At the DFT (r2SCAN) level, the recoil ejection of Cl from the surface of Si(110):H (1 H per top Si) + 2.4 HCl/nm² (Cl knocked outward at 0° to the surface normal, starting 1.01 Å below the highest atom, 1 Cl-Si bond to the substrate, 1.25 nm² supercell at 0 K) shows a length of its Cl-Si bond to the surface (before the kick) of 2.06 Å and a Bader charge of the kicked Cl (before the kick) of -0.75 e.